GaAl3SbAs3 (space group R3m) by evGW0@PBEsol -> computed minimum direct energy gap 1.538 eV
GaAlB₂P₄ (space group Amm2) by PET-MAD-S 1.6 (machine-learned potential) -> volume 15.7 Å3/atom